Calculated properties

Pt2Mo-type VNi2 (space group Immm), +3% uniaxial strain along [001]
functional: PBEsol
lowest optical-branch frequency at the BZ center (negative for an imaginary mode): 197.2 cm⁻¹

tetragonal magnesium selenide (MgSe) (space group P42/mnm), +1.6% biaxial strain in the (100) plane, other dimensions held
functional: r2SCAN+D3(BJ)
lowest optical-branch frequency at the BZ center (negative for an imaginary mode): 30.65 cm⁻¹
average high-frequency dielectric constant: 4.080
n_avg (long-wavelength limit, mean over directions): 2.020
experiment: unstrained MgSe (phase not stated): refractive index = 2.48 (at 589 nm); unstrained MgSe (rock-salt, Fm-3m): electronic permittivity = 5.95

tetragonal LaFeGe3 (space group I4mm), -2.25% biaxial strain in the (001) plane
functional: HSE06
lowest optical-branch frequency at the BZ center (negative for an imaginary mode): 105.0 cm⁻¹

L12 trinickel silicide
functional: rev-vdW-DF2
lowest optical-branch frequency at the BZ center (negative for an imaginary mode): 197.6 cm⁻¹

CuInSn (space group P63mc)
functional: PET-OMat-S (machine-learned potential)
lowest optical-branch frequency at the BZ center (negative for an imaginary mode): 48.64 cm⁻¹

hexagonal Ru2Ir (space group P-6m2)
functional: r2SCAN
lowest optical-branch frequency at the BZ center (negative for an imaginary mode): 80.68 cm⁻¹

Li2NaTaS4 (space group P-42m), +4.5% biaxial strain in the (001) plane
functional: r2SCAN+D3(BJ)
lowest optical-branch frequency at the BZ center (negative for an imaginary mode): 62.80 cm⁻¹
average high-frequency dielectric constant: 2.560
n_avg (long-wavelength limit, mean over directions): 1.600
optical birefringence (extraordinary minus ordinary): -0.075

RbTlPdF3Br (space group Pm), -1% biaxial strain in the (001) plane
functional: r2SCAN
lowest optical-branch frequency at the BZ center (negative for an imaginary mode): 30.42 cm⁻¹
average high-frequency dielectric constant: 3.233
n_avg (long-wavelength limit, mean over directions): 1.798

KSrRhH6 (space group F-43m)
functional: PET-OMAD-S (machine-learned potential)
lowest optical-branch frequency at the BZ center (negative for an imaginary mode): 117.4 cm⁻¹

rhombohedral ordered In0.2Ga0.8P0.4As0.6 (space group R3m), at 2 GPa
functional: r2SCAN
lowest optical-branch frequency at the BZ center (negative for an imaginary mode): 42.90 cm⁻¹

MgHfZnGa (space group Pmmm), +0.75% biaxial strain in the (010) plane
functional: MACE-MPA-0 (machine-learned potential)
lowest optical-branch frequency at the BZ center (negative for an imaginary mode): 105.4 cm⁻¹

tetragonal MgAl2Se4 (space group I-42m), -1.5% biaxial strain in the (001) plane
functional: PBEsol
lowest optical-branch frequency at the BZ center (negative for an imaginary mode): 82.85 cm⁻¹
average high-frequency dielectric constant: 5.769
n_avg (long-wavelength limit, mean over directions): 2.402
optical birefringence (extraordinary minus ordinary): -0.085